Simulation summary

NaFe$_{2}$F$_{6}$ (space group P$\bar{3}$1c, No. 163); r2SCAN+U; density: 3.53 g/cm³; energy above competing phases: 23 meV/atom
UAsSe (space group P4/nmm, No. 129); r²SCAN; energy given off in reacting with ice: 0.93 eV per molecule
NiMnO(AsO$_{4}$) (space group C2/c, No. 15); r2SCAN+U; spin polarisation of a current along its best direction: 0.0 %; largest altermagnetic splitting: 0.00 eV; mean altermagnetic splitting: 0.000 eV; lead of the best altermagnetic order over the best other: -8.5 meV per magnetic atom
LiYSi2O6 (space group C2/c); r²SCAN; volume: 11.5 Å³ per atom